DFT results

sulfur-modified NiSi(010) (initially bare, 3.5 adsorbed S/nm², Pnma indexing with b as the smallest lattice constant), removal of one surface atom as SiS(g), 1.13 nm² supercell / RPBE//r²SCAN+rVV10 (remark: not checked against measurements; a rebuilt layer, which a real surface needn't reach; an upper bound; the starting surface has a lower form) / energy required for removal at the least strongly held site found, any ligands being taken from the surface 3.74 eV
amorphous La2O3, reaction La-O + HBr → La-Br + H-O of one molecule with one La-O bond, at one 2.48 Å bond picked as typical, with the attacked La bonded to 7 O, and the leaving O to 4 La at angles of 93°, 98° and 103° to the bond / PBE0-D3(BJ) on r²SCAN+rVV10 geometries (remark: the same calculation in r2SCAN+rVV10 missed its lab check on reaction energies; a learned potential made the glass; other bonds change too; the search is unsure in glasses with a metal; the molecule falls apart with no barrier; the attacked bond doesn't fully break; includes a lasting rearrangement of the glass) / energy of reaction from the separated gas molecule and glass, negative when energetically favored -1.44 eV
adsorbate-free ($\bar{1}$11) face of monoclinic-phase HfO$_2$, band of the antisymmetric Mo-F stretch of F bonded to Mo (one mode per cell) at the reacting site after the step MoF6 → MoF5* + F*, 1.3 nm² surface cell / PBEsol (remark: not checked against measurements; other bonds also changed, which the equation doesn't show; the product may have lower forms; rough, from few k-points) / IR band intensity per simulation cell (sum over both field directions parallel to the surface) 280 km/mol
rutile germanium(IV) oxide, Er-on-Ge substitution / r2SCAN / minimum Er–O interatomic distance in charge state 0 2.02 Å / displacement of Er from the lattice site in charge state 0 0.32 Å / minimum Er–O interatomic distance in charge state -1 2.09 Å / displacement of Er from the lattice site in charge state -1 0.02 Å
carbon (C) (Fd$\bar{3}$m), substitutional Rh, charge 0, spin 1/2, about C3v symmetry, nucleus: C with 4 C at 1.52 to 1.55 Å, 5.44 Å from the atom with the most spin, mean of 3 alike / PBEsol on HSE06 geometries / A$_{iso}$(¹³C) 12.3 MHz / axial component b of the carbon-13 hyperfine tensor (A∥ = a + 2b) 1.13 MHz / Voronoi spin population of the atom 0.009 electrons
β-trisilicon tetranitride, vacancy on the N sublattice neighboring a B-on-Si substitution, N site, CN = 3 (Si), d$_{avg}$ = 1.73 Å, M = 1 μB (q = +1), 0 μB (q = 0) / DD-r²SCAN (remark: one charge is never the lowest (negative U); such values missed their lab check) / vertical emission energy for recombination of a conduction band electron with the defect in charge state +1 3.75 eV / E$_{opt}$ (vertical), hole photoionization to the valence band from charge +1 3.20 eV
amorphous InZnO_x (In/Zn = 1/5), Zn atom (bonded to 5 O; to 4 O without the defect; 3.67 Å from the defect) at interstitial H (charge -1; as a hydroxyl; nearest metals Zn at 2.5 Å, Zn at 2.5 Å, Zn at 2.5 Å, Zn at 2.6 Å and Zn at 3.1 Å) / LAK on r²SCAN geometries (remark: such values missed their lab check; a learned potential made the glass; it may ionize in a larger cell; metals trap two of the electrons, and in HSE06 such forms are almost never as stable as charge +1; the sign means little, as η is near 1) / C_Q (e²qQ/h) of ⁶⁷Zn 13.4 MHz
bare AlN(10-10), ordered monolayer of the amine C12H27N (R-NH2 → RNH2*, R = dodecyl), 4.32 molecules per nm², 2 per cell / rev-vdW-DF2 (remark: this kind of calculation missed its lab check; such tilts were far too large; protons moved, so the layer isn't quite the equation's product) / tail tilt ⟨θ⟩ from the surface normal 41 degrees
BH$_3$* → BH$_2$* + H* on acac-precovered Mo(321) (1.8 acac/nm²), 1.67 nm² cell, acac: acetylacetonate / RPBE//rev-vdW-DF2 (remark: not checked against measurements; the layer has a lower arrangement that the search missed) / Δ$_r$E for separately adsorbed species -0.26 eV
reaction MoCp2* → Mo(cyclo[CCHCHCHCH])(Cp)* + H* on Mo/Si-terminated tetragonal MoSi2(110) / harmonic transition-state theory on RPBE//rev-vdW-DF2 / log10 of the rate constant of the forward reaction in s⁻¹ at 200 °C 9.3 / log10 of the rate constant of the forward reaction in s⁻¹ at 300 °C 9.9 / log10 of the rate constant of the forward reaction in s⁻¹ at 400 °C 10.4
amorphous GaZnO_x (Ga/Zn = 5/1), O atom (neighbours Ga at 1.83 Å (which has 4 O), Ga at 1.83 Å (4 O), Ga at 1.98 Å (5 O)), melt-quench model no. 7, without defects, 1 eV smearing, energy calibration from the experimental ZnO peak position / r²SCAN with half a core hole (remark: not checked against measurements; a learned potential made the glass) / O K-edge absorption intensity at the top of peak 1 of 3 (as a cross section) 1.02 Mb / peak absorption cross section at the oxygen K edge (2nd peak out of 3) 1.01 Mb / maximum cross-section of the 3rd of 3 peaks in the O K-edge absorption spectrum 0.48 Mb
CoSi (P213), (110) surface, B20 structure, 15.5 Å slab, relaxed in the 1×1 cell, cut between atomic planes 0.39 Å apart, with Si outermost on both sides, for the Co atom 1.41 Å below the outermost atom / r2SCAN (remark: r2SCAN probably overstates the clean faces' magnetism) / atomic displacement along the outward surface normal from the bulk-truncated position 0.04 Å / in-plane shift Δr$_∥$ from the bulk lattice site 0.05 Å / partial charge from Bader analysis -0.46 e / d$_{min}$(Co-Si) 2.279 Å / local magnetic moment 0.38 μ_B
gallium mononitride (GaN) (P6$_3$mc), Ti_Ga at an a-type edge threading dislocation, Burgers vector 1/3⟨11-20⟩, line along [0001], glide plane (1-100), core structure: 8 ring, one defect per 10.4 Å of line / r2SCAN / Ti nearest-neighbour distance at the dislocation core (q = +1) 1.84 Å / Löwdin atomic charge of Ti at the dislocation core (defect charge state +1) 1.37 e / distance of the lowest-energy site from the dislocation core centre, charge state +1 2.4 Å / percentage excess in Voronoi volume, in the pristine core, at its preferred site in charge state +1 10.7 %
layered hexagonal (held flat) GaN with In on 16.7% of the cation sites, clamped to the wurtzite phase's (0001) plane at 0% biaxial strain, one quasi-random Ga40In8N48 cell / HSE06 on r²SCAN+rVV10 geometries (remark: this method missed its lab check) / calculated E$_g$ (counting any defect levels) 2.81 eV
Si(OSiH$_3$)(OH)$_2$–OSiH$_3$ + H2O (aqueous Si–O cleavage, SiO$_2$ cluster model), associative mechanism, in pure water, 2 extra water molecules treated explicitly / r²SCAN-D4/SMD//B3LYP-D4 (remark: this method missed its lab check) / ΔG‡(25 °C, largest rise from reactants or any earlier minimum) 75.2 kJ mol⁻¹ / decadic logarithm of the Eyring–Polanyi rate per bond in s⁻¹ at 25 °C in neat water -0.4
amorphous In-Ga-Zn oxide (In:Ga:Zn = 2:1:3), In atom (with a share of the trapped electrons; neighbours O at 2.13, 2.19, 2.23 and 2.29 Å; nearest metal In at 3.00 Å; 3.57 Å from the defect) at interstitial H (charge -1; as a hydroxyl; nearest metals Zn at 2.3 Å, Zn at 2.4 Å, Ga at 2.7 Å, Zn at 2.9 Å and Ga at 3.0 Å) / r2SCAN (remark: a learned potential made the glass; it may ionize in a larger cell; metals trap two of the electrons, and in HSE06 such forms are almost never as stable as charge +1) / increase in s-electron count within the atomic sphere relative to the same atom without the defect 0.09